{"compound": "Al2PSb", "space_group": "R3m", "method": "PBE+D3(BJ)", "softest optical mode frequency at q = 0 (negative if unstable) [cm^-1]": 69.65}
{"compound": "Pt3PdGeSi3", "space_group": "Pm", "method": "DFT (PBE)", "DOS within ~0.2 eV of EF [states/eV per atom]": 0.251}
{"compound": "Sr2HfRuO6", "space_group": "C2/m", "method": "DFT-LDA", "DOS within ~0.2 eV of EF [states/eV per atom]": 0.325, "spin polarization around the Fermi energy [%]": -63.54, "largest single-site spin moment (m_max) [μB]": 0.994}
{"compound": "ScSbSeTe2", "system": "2D sheet, under an in-plane biaxial strain of +2.4%", "method": "PET-OMAD-S (machine-learned potential)", "elastic strain energy [meV/atom]": 7.022, "mean normal membrane stress (tension positive) [N/m]": 1.573}
{"compound": "Zn4SiGe3N8", "space_group": "P1", "system": "-1.2% uniaxial strain along [010]", "method": "DFT (r2SCAN)", "V/N [Å3/atom]": 11.6}
{"compound": "LaYAl2O6", "space_group": "R32", "system": "-1.2% isotropic strain within the (0001) plane", "method": "PET-OMAD-S (machine-learned potential)", "elastic strain energy [meV/atom]": 4.384, "mean biaxial stress (tension positive) [GPa]": -5.566}
{"compound": "ScSi2VO8", "space_group": "I-4m2", "method": "RPBE", "me* [m0]": 2.61}
{"compound": "Ba2InTaO6", "space_group": "Fm-3m", "method": "DFT-LDA", "remark": "doubtful: it includes the strain energy of another functional's geometry", "formation energy from the elements [eV/atom]": -3.15}